DFT results

With HSE, we obtain for AgIrLa2 (P4/mmm) a density of states N(E) averaged over approximately EF ± 0.2 eV of 0.595 states/eV per atom, a Fermi-surface average of vF of 6.584 10⁵ m/s, a polycrystalline shear modulus in the Voigt-Reuss-Hill approximation of 26.09 GPa, a Young's modulus (Voigt–Reuss–Hill average) of 70.54 GPa, a stiffness matrix element C11 of 115.0 GPa and a stiffness matrix element C12 of 58.08 GPa. With r²SCAN, we obtain for TiPSe (Immm) a density of states N(E) averaged over approximately EF ± 0.2 eV of 0.171 states/eV per atom. Calculations on NbV2Sb (Ama2) with r²SCAN yield a density of states N(E) averaged over approximately EF ± 0.2 eV of 0.542 states/eV per atom. Calculations on Cu6AlGa (P-6m2) with SCAN+rVV10 yield a density of states N(E) averaged over approximately EF ± 0.2 eV of 0.292 states/eV per atom. With r²SCAN, we obtain for ScC2 (P6/mmm) (on the lattice of ScB2) a density of states N(E) averaged over approximately EF ± 0.2 eV of 0.466 states/eV per atom and a Fermi-surface average of vF of 6.316 10⁵ m/s. Calculations on SnTi3 (Pm-3n) with revTPSS yield a density of states N(E) averaged over approximately EF ± 0.2 eV of 1.653 states/eV per atom. With LDA, we obtain for MgPd2Zr (P63/mmc) a density of states N(E) averaged over approximately EF ± 0.2 eV of 0.638 states/eV per atom. Calculations on AlGaCu (F-43m) with rVV10 yield a density of states N(E) averaged over approximately EF ± 0.2 eV of 0.320 states/eV per atom and a Fermi-surface average of vF of 11.31 10⁵ m/s. With LDA, we obtain for NiAs-type AlAs (P63/mmc) a density of states N(E) averaged over approximately EF ± 0.2 eV of 0.214 states/eV per atom and a Fermi-surface average of vF of 6.564 10⁵ m/s. Calculations on Al3Zr2Hf2 (P6/mmm) with HSE yield a density of states N(E) averaged over approximately EF ± 0.2 eV of 0.344 states/eV per atom, a polycrystalline shear modulus in the Voigt-Reuss-Hill approximation of 92.65 GPa, a Young's modulus (Voigt–Reuss–Hill average) of 218.9 GPa, a stiffness matrix element C11 of 251.2 GPa, a stiffness matrix element C12 of 44.61 GPa and a stiffness matrix element C13 of 56.01 GPa. Calculations on Cu3Au-type SnNi3 with HISS yield a density of states N(E) averaged over approximately EF ± 0.2 eV of 0.297 states/eV per atom and a Fermi-surface average of vF of 3.293 10⁵ m/s. Calculations on YAg5 (P4/mmm) (on the lattice of Mg5Y) with LDA yield a density of states N(E) averaged over approximately EF ± 0.2 eV of 0.557 states/eV per atom. Calculations on Au2ZrMg (P63/mmc) with v2-sregTM yield a density of states N(E) averaged over approximately EF ± 0.2 eV of 0.482 states/eV per atom. Calculations on Cu4PtNb (F-43m) with LDA yield a density of states N(E) averaged over approximately EF ± 0.2 eV of 0.586 states/eV per atom. Calculations on Pt3Mo (P4/mmm) with LDA yield a density of states N(E) averaged over approximately EF ± 0.2 eV of 0.682 states/eV per atom and a Fermi-surface average of vF of 5.980 10⁵ m/s. With r2SCAN+SOC, we obtain for MoPtS2Te2 (P3m1) a density of states N(E) averaged over approximately EF ± 0.2 eV of 0.465 states/eV per atom, a largest single-site spin moment (m_max) of 2.221 μ_B and a magnitude of the largest atomic orbital magnetic moment of 0.066 μ_B.